crystal & symmetry & case & method & remark & result \\
\hline
C6H12Se2 & P-1 & at 0.5 GPa & rVV10 & doubtful & harmonic average of the effective mass of holes over crystal directions 3.519 m_0 \\
Au$_2$NaRb$_3$Sb$_2$ & Pm, monoclinic & on the lattice of K3NaAu2Sb2 & v2-sregTM & - & electron effective mass 0.32 m_0 \\